amorphous SiO2 with 4.1 OH/nm², reaction W(CO)6 → W(CO)5* + CO at a full inhibitor layer of (dimethylamino)trimethylsilane (bound by SiMe3(NMe2) + H* → SiC3H9* + C2H7N; 2.8 per nm²), less one molecule per cell,, surface cell area 1.45 nm², p = 10 Pa by transition-state theory on ωB97M-V//r2SCAN+rVV10 (remark: not checked against measurements; one patch of a glass that a learned potential made; the slab has a lower form; with estimated vibrations) => log10 of the site-normalized net reaction rate in s⁻¹ at 150 °C, with competing channels neglected -12.0, log10 of the site-normalized net reaction rate in s⁻¹ at 250 °C, with competing channels neglected -9.8, log10 of the site-normalized net reaction rate in s⁻¹ at 350 °C, with competing channels neglected -8.3